BaNOY(100) surface [Pca2$_1$, #29], slab thickness = 3.6 Å
functional: HSE06
ionisation energy: 3.0 eV

InAt3 [C2/m], sheet, 2 layers
functional: MS-B86bl
ionisation energy: 5.8 eV

HfZrPtSe6 [Cm], sheet, 1 layer
functional: optB86b-vdW
ionisation energy: 5.5 eV

CsHS [I4/m], (101) surface, 18.0 Å film
functional: AM05
ionisation energy: 4.0 eV

S$_3$Sn$_2$, V$_{Sn}^{×}$ defect (6-fold site) in a sheet, cell size N$_{atoms}$ = 30
functional: WC
remark: doubtful
ionisation energy: 5.8 eV

CaGeMg(001) surface [P4/nmm, #129], slab thickness = 14.6 Å
functional: PBEsol
ionisation energy: 2.1 eV

B$_2$C$_2$Sr(100) surface [P4/mbm, #127], slab thickness = 10.8 Å
functional: r2SCAN+D3(BJ)-ATM+SOC
ionisation energy: 4.1 eV

BiBr$_5$Sr$_4$(010) surface [C2/m, #12], slab thickness = 9.2 Å
functional: HISS+SOC
ionisation energy: 3.8 eV

Ga$_2$In$_2$Se$_3$Te [Pm, #6], atomically thin sheet, thickness 1 layer
functional: HISS
remark: doubtful
ionisation energy: 6.7 eV

BrHSZr, V$_{Br}^{×}$ defect in a sheet, cell size N$_{atoms}$ = 48
functional: r2SCAN+rVV10
remark: doubtful
ionisation energy: 6.3 eV

Sr3GeO [Pnma], (001) surface, 10.6 Å film
functional: PBEsol+D3
ionisation energy: 0.6 eV

Pb$_6$S$_5$Te(100) surface [C2/m, #12], slab thickness = 10.4 Å
functional: HSE06
ionisation energy: 4.4 eV

Li2MgTiO4 [I-4m2], (100) surface, 4.0 Å film
functional: PBEsol
ionisation energy: 5.8 eV

CdCu$_2$S$_3$SeSi(010) surface [Cm, #8], slab thickness = 11.6 Å
functional: PBEsol
ionisation energy: 5.6 eV

InGa2Te3 [C2/m], sheet, 2 layers
functional: r2SCAN+D3(BJ)
ionisation energy: 5.2 eV

CdAt2 [R-3m], sheet, 4 layers
functional: HSE06+D3
ionisation energy: 6.3 eV